HSE run on tetragonal H2Mg finished: calculated smallest direct gap = 5.864 eV